According to HSE06 ΔSCF on r2SCAN geometries, an O atom (neighbours Ga at 1.82 Å (which has 4 O), Zn at 2.04 Å (5 O), In at 2.10 Å (5 O)) in InGaZnO4 in the amorphous phase (sample 5, generated by quenching, no defect introduced) (remark: not checked against measurements; a learned potential made the glass) has an O 1s core-level binding energy shift relative to the O average in the defect-free film of -0.18 eV.
According to HSE06 ΔSCF on r2SCAN+rVV10 geometries, an O atom (in H3OSi; bonded to H and Si; accepting an H bond from O, donating an H bond to O) of the adsorbed product of the step O-SiH2I* + H2O → O-SiH2(OH)* + HI (earlier: SiH2I2 binds at O-H and loses I as HI) on a-SiO2 (4.1 OH/nm²) (at a coverage of 0.69/nm²) (remark: not checked against measurements; one small patch, and a learned potential made the glass; the surface is metastable, as it has a lower form; the product may have lower forms) has a XPS chemical shift of O 1s vs. O bonded to 2 H in H2O(g) of -1.56 eV.